* hexagonal VGe2 (P6222, #180): r2SCAN (remark: without LO-TO splitting) highest optical phonon frequency at Γ 283 cm⁻¹
* Sc3NiAl4 (Im-3m): vdW-DF-C09 (remark: doubtful: it includes the strain energy of another functional's geometry) mixing energy relative to ScAl and NiAl in the Pm-3m structure 174.1 meV atom⁻¹